First-principles data

Compound; System; Theory; Remark; Result
EtI adsorbed on amorphous SiO2 with 4.1 OH per nm²; coverage 0.69 per nm², intact; HSE06-D3//r²SCAN+rVV10; "the same calculation in r2SCAN+rVV10 missed its lab check; one small patch, and a learned potential made the glass; the surface is metastable, as it has a lower form"; Ead (negative values indicate attraction to the surface) -0.89 eV
SiH4 adsorbed on amorphous Al2O3 with 7.2 OH per nm²; coverage 0.90 per nm², intact; ωB97M-V//r²SCAN+rVV10; "not checked against measurements; one small patch, and a learned potential made the glass; the surface is metastable, as it has a lower form; a bond of the surface opens"; Ead (negative values indicate attraction to the surface) -0.51 eV
O3 adsorbed on hydroxylated monoclinic HfO2(-111), with 2.3 terminal OH and 2.3 bridging OH per nm²; coverage 0.76 per nm², intact; RPBE-D3//r²SCAN+rVV10; not checked against measurements; Ead (negative values indicate attraction to the surface) -0.48 eV
SiMe3(NHSiMe3) adsorbed on Si(111), with one CH3 on each top Si atom; molecular adsorption, coverage 0.87 nm⁻²; ωB97M-V//r²SCAN+rVV10; not checked against measurements; Ead (negative values indicate attraction to the surface) -0.50 eV
ZnEt2/Mo(110) adsorption system with no coadsorbates; molecular adsorption, coverage 0.89 nm⁻²; rev-vdW-DF2; "the same calculation in r2SCAN+rVV10 missed its lab check; at best metastable, as a reacted form is lower in r2SCAN+rVV10"; Ead (negative values indicate attraction to the surface) -1.69 eV
Ru(acac)2(CO)2 adsorbed on Ru(10-15); acac: acetylacetonate; r²SCAN+rVV10//rev-vdW-DF2; "the same calculation in rev-vdW-DF2 missed its lab check; some starts fell apart, so it may be short-lived"; "adsorption energy, with more negative values meaning stronger binding -4.19 eV; formation energy ΔEf with respect to solid ruthenium and gaseous CH4, H2O and H2 12.01 eV"